Relaxed structures from a DFT study of Ti on C's site at the 30° Shockley partial in C (Fd-3m)

They can include metastable forms and reference structures, such as a clean host or a free molecule. Learned potentials proposed many of the starting structures, and made any amorphous part.

The defect in the dipole's cell (C575Ti, charge +1, net moment 1 μB), relaxed in r2SCAN:
576
Lattice="13.4648 -12.3769 0.6472 12.7765 12.3769 -0.4994 0 0 10.0687" pbc="T T T"
C 7.858 4.351 -0.156
C 7.857 5.912 -0.17
C 10.812 3.852 -0.054
C 16.616 4.387 -0.077
C 12.255 5.91 -0.053
C 16.608 5.916 -0.089
C 9.328 6.427 -0.107
C 18.054 6.433 -0.134
C 9.342 7.98 -0.089
C 9.401 1.782 -0.021
C 13.771 1.801 0.016
C 10.847 2.31 -0.014
C 15.204 2.323 -0.006
C 15.177 3.863 -0.043
C 12.265 4.368 -0.043
C 13.709 6.423 -0.05
C 13.718 7.962 -0.036
C 10.817 8.486 -0.043
C 15.169 8.472 -0.046
C 10.858 10.03 0.005
C 15.193 10.011 -0.01
C 12.331 10.546 0.029
C 8.116 -0.292 0.134
C 12.394 -0.261 0.09
C 16.704 -0.256 0.105
C 9.507 0.237 0.078
C 13.825 0.257 0.074
C 18.039 0.312 0.13
C 8.141 -1.853 0.205
C 16.818 -1.805 0.196
C 18.369 -4.387 0.325
C 6.735 -3.94 0.308
C 6.734 -2.454 0.301
C 5.279 -4.428 0.37
C 19.859 -3.881 0.41
C 19.834 -2.342 0.408
C 3.851 -1.859 0.465
C 21.39 -1.793 0.607
C 3.885 -0.282 0.558
C 2.505 0.25 0.62
C 2.629 1.814 0.74
C 25.88 -0.263 0.756
C 24.461 0.269 0.788
C 4.13 2.314 0.805
C 21.516 -0.226 0.863
C 4.16 3.859 0.867
C 21.667 2.391 0.98
C 21.681 3.914 0.997
C 5.643 4.352 0.983
C 20.226 1.907 1.111
C 8.607 3.84 1.143
C 18.784 4.409 1.102
C 18.782 5.931 1.098
C 7.123 6.43 1.057
C 6.026 -0.437 1.2
C 7.183 1.744 1.157
C 8.638 2.293 1.19
C 17.357 2.357 1.215
C 13 3.855 1.227
C 17.342 3.886 1.173
C 10.069 4.364 1.182
C 14.446 4.373 1.216
C 10.062 5.912 1.171
C 14.435 5.91 1.204
C 11.526 6.424 1.2
C 15.882 6.425 1.183
C 11.538 7.969 1.217
C 15.888 7.956 1.192
C 13.001 8.48 1.232
C 11.655 0.252 1.339
C 15.964 0.263 1.337
C 11.591 1.795 1.271
C 15.932 1.813 1.26
C 13.032 2.314 1.263
C 13.036 10.023 1.274
C 14.493 10.538 1.276
C 11.751 -10.539 1.374
C 13.209 -10.027 1.38
C 13.24 -8.484 1.426
C 14.702 -7.976 1.446
C 13.23 -3.861 1.446
C 13.193 -2.32 1.416
C 10.286 -1.815 1.42
C 14.63 -1.804 1.414
C 10.225 -0.272 1.363
C 14.553 -0.258 1.355
C 18.843 -0.219 1.378
C 7.346 0.202 1.352
C 10.351 -7.957 1.462
C 10.352 -6.425 1.475
C 14.71 -6.433 1.468
C 11.799 -5.913 1.459
C 16.173 -5.925 1.503
C 11.785 -4.375 1.453
C 16.16 -4.379 1.497
C 8.885 -3.881 1.494
C 17.623 -3.864 1.542
C 8.86 -2.344 1.464
C 17.58 -2.316 1.502
C 6.008 -1.909 1.548
C 19.039 -1.783 1.549
C 20.196 0.437 1.496
C 19.117 -6.462 1.629
C 7.455 -5.935 1.553
C 7.449 -4.415 1.552
C 20.598 -4.389 1.705
C 4.556 -3.915 1.653
C 4.572 -2.392 1.669
C 22.08 -3.879 1.805
C 4.738 0.213 1.792
C 22.115 -2.331 1.866
C 23.616 -1.822 1.918
C 1.785 -0.271 1.859
C 0.367 0.259 1.893
C 23.74 -0.255 2.027
C 22.359 0.284 2.096
C 4.865 1.764 2.059
C 22.391 1.86 2.183
C 6.386 2.245 2.306
C 6.385 3.819 2.291
C 19.5 3.942 2.345
C 20.958 4.428 2.281
C 7.857 5.911 2.349
C 19.496 2.456 2.357
C 7.859 4.35 2.363
C 16.617 4.39 2.442
C 16.608 5.92 2.429
C 9.328 6.427 2.412
C 18.055 6.435 2.383
C 9.342 7.98 2.43
C 9.393 1.781 2.5
C 13.77 1.802 2.536
C 18.086 1.858 2.467
C 10.843 2.308 2.505
C 15.204 2.324 2.513
C 10.81 3.851 2.464
C 15.177 3.864 2.476
C 12.264 4.368 2.475
C 12.255 5.91 2.464
C 13.71 6.424 2.467
C 13.72 7.964 2.48
C 10.816 8.486 2.476
C 15.174 8.475 2.47
C 10.856 10.03 2.524
C 15.206 10.016 2.504
C 12.328 10.546 2.548
C 13.915 -10.55 2.625
C 12.397 -0.261 2.611
C 16.711 -0.245 2.613
C 9.467 0.24 2.61
C 13.823 0.257 2.596
C 18.102 0.293 2.575
C 11.051 -10.012 2.66
C 15.387 -10.036 2.652
C 11.071 -8.472 2.7
C 15.424 -8.494 2.705
C 12.522 -7.965 2.694
C 12.527 -6.426 2.713
C 9.627 -5.916 2.747
C 13.981 -5.915 2.72
C 9.616 -4.385 2.74
C 13.967 -4.374 2.715
C 11.055 -3.864 2.711
C 15.42 -3.861 2.732
C 11.023 -2.325 2.681
C 15.38 -2.319 2.697
C 8.118 -1.834 2.727
C 12.456 -1.805 2.662
C 16.825 -1.794 2.711
C 8.024 -0.301 2.662
C 16.899 -7.991 2.758
C 8.183 -6.433 2.787
C 16.909 -6.44 2.78
C 18.381 -5.931 2.85
C 18.378 -4.369 2.838
C 6.716 -3.897 2.829
C 6.701 -2.353 2.822
C 5.276 -4.418 2.887
C 19.856 -3.845 2.909
C 19.857 -2.274 2.896
C 3.886 -1.858 2.979
C 21.398 -1.782 3.11
C 3.991 -0.302 3.062
C 2.553 0.246 3.119
C 20.268 0.432 3.195
C 25.874 -0.262 3.281
C 21.588 -0.223 3.31
C 24.456 0.269 3.314
C 2.642 1.81 3.251
C 4.135 2.308 3.317
C 4.164 3.859 3.38
C 20.257 1.912 3.527
C 21.681 2.403 3.476
C 21.688 3.922 3.508
C 5.645 4.354 3.498
C 18.783 4.424 3.627
C 18.78 5.939 3.623
C 7.121 6.441 3.57
C 7.161 1.736 3.684
C 8.631 2.287 3.71
C 17.367 2.35 3.727
C 8.603 3.837 3.661
C 13 3.856 3.744
C 17.346 3.888 3.691
C 10.068 4.362 3.7
C 14.445 4.374 3.733
C 10.061 5.911 3.688
C 14.435 5.911 3.722
C 11.526 6.424 3.717
C 15.881 6.426 3.7
C 11.539 7.968 3.733
C 15.886 7.956 3.71
C 13.002 8.48 3.749
C 18.967 -0.205 3.786
C 11.658 0.252 3.85
C 11.592 1.796 3.787
C 15.941 1.815 3.778
C 13.033 2.315 3.78
C 13.039 10.022 3.787
C 14.497 10.538 3.788
C 11.752 -10.539 3.894
C 13.209 -10.025 3.898
C 13.24 -8.482 3.943
C 13.197 -2.318 3.934
C 10.288 -1.814 3.932
C 14.638 -1.8 3.931
C 10.232 -0.27 3.873
C 14.568 -0.256 3.871
C 7.27 0.201 3.937
C 15.993 0.268 3.85
C 10.354 -7.952 3.977
C 14.703 -7.973 3.963
C 10.355 -6.422 3.992
C 14.712 -6.429 3.985
C 11.801 -5.91 3.976
C 16.177 -5.919 4.019
C 11.787 -4.373 3.97
C 16.167 -4.37 4.012
C 8.886 -3.88 4.005
C 13.233 -3.859 3.964
C 8.862 -2.343 3.976
C 17.603 -2.297 4.011
C 19.077 -1.745 4.038
C 19.118 -6.456 4.143
C 7.455 -5.931 4.062
C 7.45 -4.413 4.059
C 17.633 -3.849 4.055
C 20.594 -4.367 4.215
C 4.552 -3.917 4.176
C 4.562 -2.399 4.205
C 5.983 -1.905 4.158
C 22.077 -3.869 4.322
C 22.11 -2.318 4.378
C 23.607 -1.816 4.437
C 1.799 -0.272 4.363
C 4.659 0.219 4.376
C 0.383 0.259 4.396
C 5.97 -0.433 4.523
C 23.708 -0.249 4.554
C 22.278 0.3 4.603
C 4.844 1.774 4.588
C 22.368 1.863 4.694
C 6.378 2.257 4.826
C 19.535 2.375 4.847
C 6.381 3.824 4.808
C 19.52 3.912 4.85
C 20.963 4.426 4.795
C 7.857 4.352 4.878
C 7.857 5.915 4.863
C 16.608 5.92 4.945
C 9.328 6.429 4.927
C 18.053 6.439 4.9
C 9.342 7.982 4.944
C 18.211 0.305 5.044
C 9.401 1.782 5.014
C 18.117 1.844 4.969
C 10.847 2.31 5.021
C 15.208 2.324 5.028
C 10.812 3.852 4.981
C 15.178 3.864 4.992
C 12.265 4.369 4.993
C 16.616 4.392 4.955
C 12.255 5.91 4.982
C 13.709 6.423 4.985
C 13.718 7.963 4.998
C 10.818 8.486 4.99
C 15.169 8.473 4.988
C 10.86 10.029 5.036
C 15.193 10.011 5.024
C 13.922 -10.549 5.137
C 12.398 -0.261 5.128
C 16.77 -0.241 5.109
C 9.507 0.238 5.114
C 13.832 0.258 5.111
C 13.774 1.802 5.052
C 12.334 10.546 5.061
C 11.045 -10.014 5.176
C 15.392 -10.037 5.166
C 11.07 -8.472 5.216
C 15.427 -8.493 5.22
C 12.523 -7.964 5.211
C 12.529 -6.424 5.229
C 13.983 -5.913 5.237
C 13.971 -4.371 5.232
C 11.055 -3.862 5.228
C 15.427 -3.856 5.248
C 11.022 -2.323 5.199
C 15.392 -2.311 5.211
C 8.141 -1.852 5.24
C 12.458 -1.803 5.179
C 16.844 -1.784 5.221
C 8.115 -0.292 5.169
C 16.901 -7.991 5.273
C 8.182 -6.428 5.303
C 16.911 -6.438 5.295
C 9.628 -5.913 5.264
C 9.615 -4.382 5.257
C 6.735 -3.939 5.342
C 6.734 -2.453 5.335
C 18.383 -5.927 5.365
C 5.279 -4.425 5.404
C 18.38 -4.361 5.353
C 19.855 -3.83 5.424
C 19.856 -2.249 5.412
C 3.851 -1.859 5.5
C 21.382 -1.767 5.629
C 3.886 -0.282 5.592
C 2.506 0.251 5.654
C 25.892 -0.262 5.785
C 21.544 -0.209 5.849
C 24.483 0.269 5.812
C 2.63 1.815 5.774
C 4.13 2.316 5.838
C 4.161 3.861 5.9
C 21.681 2.407 5.998
C 21.69 3.926 6.026
C 5.643 4.355 6.015
C 20.239 1.941 6.088
C 18.786 4.426 6.132
C 18.781 5.94 6.133
C 7.121 6.439 6.084
C 6.025 -0.436 6.235
C 7.182 1.744 6.191
C 8.638 2.294 6.224
C 17.373 2.362 6.227
C 8.607 3.841 6.177
C 17.349 3.891 6.198
C 10.069 4.365 6.216
C 10.062 5.913 6.204
C 14.436 5.91 6.239
C 11.525 6.425 6.235
C 15.883 6.426 6.218
C 15.888 7.957 6.227
C 18.912 -0.184 6.347
C 11.592 1.795 6.305
C 15.952 1.816 6.289
C 13.035 2.314 6.297
C 13.001 3.856 6.261
C 14.447 4.373 6.25
C 11.538 7.969 6.251
C 13.001 8.481 6.267
C 13.037 10.023 6.308
C 14.494 10.538 6.31
C 11.763 -10.537 6.403
C 13.214 -10.024 6.411
C 13.202 -2.316 6.449
C 14.648 -1.797 6.446
C 10.226 -0.271 6.398
C 14.586 -0.255 6.383
C 7.346 0.203 6.387
C 11.657 0.252 6.373
C 16.022 0.274 6.356
C 20.259 0.468 6.402
C 13.243 -8.481 6.458
C 14.704 -7.973 6.479
C 10.357 -7.949 6.494
C 10.357 -6.42 6.508
C 14.714 -6.429 6.501
C 11.803 -5.908 6.492
C 16.177 -5.919 6.535
C 11.789 -4.371 6.486
C 16.169 -4.37 6.529
C 8.886 -3.879 6.528
C 13.236 -3.857 6.48
C 8.861 -2.343 6.498
C 17.604 -2.293 6.531
C 10.287 -1.814 6.454
C 7.456 -5.929 6.587
C 7.45 -4.412 6.586
C 17.633 -3.848 6.572
C 6.008 -1.908 6.583
C 19.056 -1.735 6.565
C 19.117 -6.456 6.659
C 20.596 -4.372 6.726
C 4.556 -3.914 6.688
C 4.572 -2.392 6.704
C 22.078 -3.87 6.834
C 4.737 0.213 6.827
C 22.111 -2.322 6.886
C 23.621 -1.82 6.947
C 1.787 -0.271 6.894
C 0.371 0.26 6.927
C 23.775 -0.255 7.046
C 22.417 0.286 7.074
C 4.865 1.764 7.093
C 22.417 1.873 7.198
C 6.385 2.245 7.34
C 6.384 3.821 7.324
C 20.964 4.436 7.312
C 19.508 2.476 7.354
C 19.507 3.953 7.371
C 7.858 4.351 7.395
C 7.857 5.914 7.379
C 9.327 6.429 7.444
C 18.056 6.435 7.418
C 18.15 0.369 7.522
C 9.393 1.781 7.534
C 18.103 1.872 7.484
C 10.844 2.308 7.539
C 15.212 2.323 7.544
C 10.81 3.851 7.498
C 15.181 3.863 7.508
C 12.265 4.368 7.509
C 16.62 4.386 7.473
C 12.255 5.91 7.499
C 16.61 5.917 7.463
C 13.71 6.424 7.502
C 9.34 7.983 7.461
C 13.72 7.964 7.515
C 10.816 8.488 7.51
C 15.174 8.475 7.505
C 15.206 10.016 7.539
C 12.405 -0.26 7.641
C 9.468 0.24 7.643
C 13.838 0.258 7.623
C 13.777 1.801 7.567
C 10.856 10.032 7.557
C 12.328 10.547 7.583
C 13.917 -10.549 7.658
C 11.064 -10.004 7.686
C 15.388 -10.036 7.686
C 11.078 -8.466 7.731
C 15.424 -8.494 7.739
C 12.526 -7.961 7.727
C 12.53 -6.422 7.746
C 13.971 -4.371 7.748
C 11.057 -3.862 7.745
C 11.025 -2.323 7.714
C 15.395 -2.31 7.731
C 12.461 -1.804 7.694
C 16.852 -1.785 7.747
C 8.024 -0.301 7.696
C 16.781 -0.233 7.666
C 16.899 -7.992 7.791
C 8.186 -6.429 7.821
C 16.908 -6.441 7.813
C 9.63 -5.912 7.781
C 13.983 -5.913 7.754
C 9.618 -4.383 7.774
C 15.425 -3.858 7.765
C 8.118 -1.834 7.762
C 18.381 -5.932 7.881
C 5.277 -4.418 7.923
C 18.375 -4.371 7.869
C 6.716 -3.897 7.864
C 19.86 -3.851 7.934
C 6.701 -2.353 7.857
C 19.839 -2.271 7.932
C 20.429 0.53 7.901
C 3.886 -1.858 8.014
C 21.409 -1.778 8.142
C 3.99 -0.302 8.097
C 2.552 0.246 8.155
C 25.876 -0.262 8.319
C 21.653 -0.202 8.273
C 24.461 0.271 8.346
C 2.641 1.81 8.286
C 4.135 2.307 8.351
C 4.163 3.857 8.414
C 20.287 1.915 8.491
C 21.7 2.418 8.499
C 21.695 3.929 8.54
C 5.644 4.353 8.531
C 7.121 6.436 8.603
C 7.16 1.737 8.718
C 8.631 2.288 8.744
C 8.603 3.838 8.695
C 17.348 3.881 8.726
C 10.068 4.362 8.733
C 18.786 4.413 8.661
C 10.061 5.911 8.721
C 18.782 5.933 8.66
C 15.882 6.424 8.735
C 15.886 7.954 8.745
C 11.593 1.796 8.82
C 15.943 1.813 8.81
C 13.035 2.314 8.813
C 17.367 2.346 8.758
C 13.001 3.855 8.777
C 14.447 4.372 8.767
C 14.436 5.909 8.756
C 11.525 6.424 8.751
C 11.538 7.968 8.768
C 13.002 8.48 8.783
C 13.038 10.022 8.823
C 14.496 10.538 8.824
C 11.752 -10.537 8.927
C 13.208 -10.025 8.933
C 10.233 -0.27 8.905
C 14.572 -0.256 8.899
C 11.66 0.252 8.881
C 15.999 0.268 8.882
C 13.24 -8.483 8.977
C 14.7 -7.976 8.997
C 10.359 -7.948 9.011
C 10.357 -6.42 9.026
C 14.709 -6.435 9.019
C 11.803 -5.909 9.01
C 11.788 -4.373 9.004
C 16.156 -4.389 9.047
C 8.887 -3.881 9.039
C 13.233 -3.859 8.997
C 8.862 -2.344 9.01
C 13.198 -2.318 8.966
C 10.289 -1.815 8.965
C 14.64 -1.801 8.963
C 7.27 0.201 8.971
C 7.456 -5.934 9.097
C 16.169 -5.93 9.053
C 7.45 -4.415 9.094
C 17.607 -3.882 9.091
C 17.576 -2.34 9.06
C 19.021 -1.962 9.136
C 19.116 -6.459 9.177
C 20.596 -4.377 9.249
C 4.552 -3.918 9.211
C 4.562 -2.399 9.24
C 5.983 -1.905 9.193
C 22.077 -3.872 9.355
C 22.116 -2.318 9.413
C 1.796 -0.272 9.401
Ti 19.714 -0.256 9.438
C 4.659 0.219 9.41
C 0.378 0.259 9.435
C 23.607 -1.816 9.474
C 5.97 -0.433 9.558
C 23.702 -0.249 9.593
C 22.271 0.317 9.633
C 4.843 1.773 9.622
C 22.361 1.868 9.732
C 6.381 3.823 9.843
C 20.961 4.413 9.83
C 6.378 2.257 9.86
C 19.522 2.325 9.898
C 19.52 3.886 9.885
C 18.081 1.826 10.022
C 13.919 -10.55 10.173
C 11.042 -10.013 10.213
C 15.39 -10.038 10.202
C 12.52 -7.966 10.247
C 11.021 -2.324 10.232
C 15.377 -2.323 10.249
C 12.456 -1.805 10.212
C 11.068 -8.473 10.252
C 15.424 -8.496 10.255
C 16.898 -7.996 10.308
C 8.179 -6.436 10.339
C 12.526 -6.427 10.265
C 16.906 -6.447 10.331
C 9.626 -5.917 10.299
C 13.979 -5.918 10.272
C 9.613 -4.385 10.292
C 13.965 -4.376 10.267
C 11.054 -3.864 10.262
C 15.416 -3.867 10.283
C 18.378 -5.94 10.402
